When C2H4* on Rh(111) (1.01 nm² surface supercell) is calculated with r²SCAN+rVV10//rev-vdW-DF2 (remark: a forced packing, past saturation; the slab's lower magnetic state isn't used), the average E_ads at 7.0 adsorbates/nm², negative for exothermic adsorption is -1.00 eV and the average E_ads at 7.9 adsorbates/nm², negative for exothermic adsorption is -0.47 eV.
When surface-bound PF3 on the mixed Co/Si-terminated (100) plane of CoSi (1.17 nm² surface supercell) is calculated with RPBE//rev-vdW-DF2 (remark: not checked against measurements; at best metastable in rev-vdW-DF2; a forced packing, past saturation), the average E_ads at 6.0 adsorbates/nm², negative for exothermic adsorption is -0.39 eV.
When an adlayer of CO on Ru(0001) (1.02 nm² cell) is calculated with rev-vdW-DF2, the average E_ads at 1.0 adsorbates/nm², negative for exothermic adsorption is -2.03 eV, the average E_ads at 3.9 adsorbates/nm², negative for exothermic adsorption is -2.01 eV, the average E_ads at 5.9 adsorbates/nm², negative for exothermic adsorption is -1.98 eV, the average E_ads at 7.9 adsorbates/nm², negative for exothermic adsorption is -1.94 eV, the average E_ads at 9.8 adsorbates/nm², negative for exothermic adsorption is -1.91 eV and the average E_ads at 11.8 adsorbates/nm², negative for exothermic adsorption is -1.88 eV.
When an adlayer of CO on the Si-terminated (011) surface of MnP-type RhSi (lattice parameters b < a < c) (1.58 nm² surface supercell) is calculated with RPBE//rev-vdW-DF2 (remark: not checked against measurements; lies above a mixture of thinner and denser layers in rev-vdW-DF2), the average E_ads at 7.6 adsorbates/nm², negative for exothermic adsorption is -0.61 eV.
We ran optB88-vdW//rev-vdW-DF2 on CH3* on Ir(211) (1.09 nm² surface supercell) and found that its average E_ads at 0.9 adsorbates/nm², negative for exothermic adsorption is -2.60 eV, its average E_ads at 3.7 adsorbates/nm², negative for exothermic adsorption is -2.52 eV, its average E_ads at 5.5 adsorbates/nm², negative for exothermic adsorption is -2.37 eV, its average E_ads at 6.4 adsorbates/nm², negative for exothermic adsorption is -2.33 eV, its average E_ads at 8.2 adsorbates/nm², negative for exothermic adsorption is -2.24 eV and its average E_ads at 9.1 adsorbates/nm², negative for exothermic adsorption is -2.16 eV.
When a molecularly adsorbed ethylbenzene layer on molybdenum (110) (1.75 nm² cell, PhEt: ethylbenzene) is calculated with RPBE//rev-vdW-DF2 (remark: not checked against measurements; a forced packing, past saturation), the average E_ads at 2.9 adsorbates/nm², negative for exothermic adsorption is 0.14 eV.
We ran rev-vdW-DF2 on AlF-covered Al-terminated γ-TiAl(110) (1.37 nm² surface supercell) (remark: not checked against measurements) and found that its average E_ads at 0.7 adsorbates/nm², negative for exothermic adsorption is -2.10 eV, its average E_ads at 2.2 adsorbates/nm², negative for exothermic adsorption is -2.05 eV, its average E_ads at 4.4 adsorbates/nm², negative for exothermic adsorption is -2.08 eV, its average E_ads at 8.8 adsorbates/nm², negative for exothermic adsorption is -2.07 eV and its average E_ads at 9.5 adsorbates/nm², negative for exothermic adsorption is -2.06 eV.
When surface-bound CO on the mixed Al/Ni-terminated (110) plane of NiAl (0.94 nm² surface supercell) is calculated with rev-vdW-DF2 (remark: not checked against measurements), the average E_ads at 1.1 adsorbates/nm², negative for exothermic adsorption is -1.29 eV, the average E_ads at 4.3 adsorbates/nm², negative for exothermic adsorption is -1.29 eV, the average E_ads at 6.4 adsorbates/nm², negative for exothermic adsorption is -1.27 eV, the average E_ads at 8.5 adsorbates/nm², negative for exothermic adsorption is -1.23 eV, the average E_ads at 9.6 adsorbates/nm², negative for exothermic adsorption is -1.14 eV and the average E_ads at 10.7 adsorbates/nm², negative for exothermic adsorption is -1.06 eV.
We ran optB88-vdW//rev-vdW-DF2 on CO/IrSi(011), Si-terminated (axes b < a < c) (1.57 nm² surface supercell) (remark: not checked against measurements) and found that its average E_ads at 0.6 adsorbates/nm², negative for exothermic adsorption is -1.44 eV, its average E_ads at 2.5 adsorbates/nm², negative for exothermic adsorption is -1.39 eV, its average E_ads at 5.1 adsorbates/nm², negative for exothermic adsorption is -1.40 eV, its average E_ads at 10.2 adsorbates/nm², negative for exothermic adsorption is -1.07 eV and its average E_ads at 12.7 adsorbates/nm², negative for exothermic adsorption is -0.80 eV.
When CH3* on W(110) (1.14 nm² surface supercell) is calculated with RPBE//rev-vdW-DF2 (remark: lies above a mixture of thinner and denser layers in rev-vdW-DF2), the average E_ads at 11.4 adsorbates/nm², negative for exothermic adsorption is -1.11 eV.
When an adlayer of C6H6 on Si-terminated Mo5Si3(110) (1.68 nm² cell) is calculated with r²SCAN+rVV10//rev-vdW-DF2 (remark: not checked against measurements), the average E_ads at 0.6 adsorbates/nm², negative for exothermic adsorption is -0.54 eV, the average E_ads at 1.2 adsorbates/nm², negative for exothermic adsorption is -0.55 eV, the average E_ads at 1.8 adsorbates/nm², negative for exothermic adsorption is -0.56 eV, the average E_ads at 2.4 adsorbates/nm², negative for exothermic adsorption is -0.57 eV, the average E_ads at 3.0 adsorbates/nm², negative for exothermic adsorption is -0.60 eV and the average E_ads at 3.6 adsorbates/nm², negative for exothermic adsorption is -0.57 eV.
When an adlayer of cod on Al-terminated θ-CuAl2(001) (1.46 nm² cell, cod: 1,5-cyclooctadiene) is calculated with r²SCAN+rVV10//rev-vdW-DF2 (remark: not checked against measurements), the average E_ads at 0.7 adsorbates/nm², negative for exothermic adsorption is -1.48 eV and the average E_ads at 2.7 adsorbates/nm², negative for exothermic adsorption is -1.61 eV.